DFT results

DFT (r2SCAN) predicts that orthorhombic NbVPt4 (Pmmm, orthorhombic) has a field gradient Vzz (Nb) of 3.59 ×10²¹ V/m², a field gradient's asymmetry (Nb) of 0.95, a quadrupole coupling size (Nb) of 27.8 MHz, a highest NQR line (Nb) of 4.27 MHz, a field gradient Vzz (V) of 2.67 ×10²¹ V/m² and a field gradient's asymmetry (V) of 0.67.